Calculated properties

TASK predicts that W_Hf near the a-HfO2/monolayer WS2 interface (z = 2.3 Å into a-HfO2 (z = 0 at interface 1), bonding neighbors: 6 O) (remark: one site in one model; one charge is only metastable; the same calculation in HSE06 missed its lab check) has a defect level (+1/0) above the valence band edge of monolayer WS2 of 2.59 eV.